HSE06 on r²SCAN+rVV10 geometries run on monoclinic P21/c Hf₀.₅Zr₀.₅O₂ with 6.25% cation-site Cr doping and 1.56% of O sites vacant for charge compensation, fully relaxed, single Hf₁₅Zr₁₅Cr₂O₆₃ SQS (remark: not checked against measurements) finished: theoretical E_gap (counting any defect levels) = 4.06 eV
DFT-LDA run on anatase-type TiO₂–SiO₂ superlattice with (001) stacking, stacking: 3/1 cation planes, applied stress: none, space group: C2 (remark: not checked against measurements) finished: theoretical E_gap = 2.12 eV